ordered Sn0.375Si0.625 (space group P3m1, trigonal) by GFN1-xTB (tight binding) → shear modulus (Hill average) 26.70 GPa, Young's modulus (Hill average) 70.52 GPa, elastic constant C11 99.26 GPa, elastic constant C12 45.51 GPa, elastic constant C13 41.89 GPa, elastic constant C33 136.0 GPa
Ag2GaAlTe4 (space group I-4) by PET-MAD-S 1.6 (machine-learned potential) → shear modulus (Hill average) 16.80 GPa, Young's modulus (Hill average) 44.88 GPa, elastic constant C11 61.24 GPa, elastic constant C12 40.16 GPa, elastic constant C13 38.28 GPa, elastic constant C33 55.13 GPa
CuPt-ordered In0.5Ga0.5As by PET-MAD-S 1.6+D3(BJ) (machine-learned potential) → shear modulus (Hill average) 31.42 GPa, Young's modulus (Hill average) 80.29 GPa, energy relative to the Amm2 structure 12.66 meV/atom, Poisson's ratio (Hill average) 0.278, Vickers hardness (empirical estimate) 4.744 GPa, longitudinal speed of sound in a polycrystal 4.309 km/s
Co2IrNiSi8 (space group C2/m, monoclinic) by MACE-MPA-0 (machine-learned potential) → shear modulus (Hill average) 52.25 GPa, Young's modulus (Hill average) 142.7 GPa, Poisson's ratio (Hill average) 0.366, longitudinal speed of sound in a polycrystal 6.421 km/s, transverse speed of sound in a polycrystal 2.952 km/s, elastic Debye temperature 413.9 K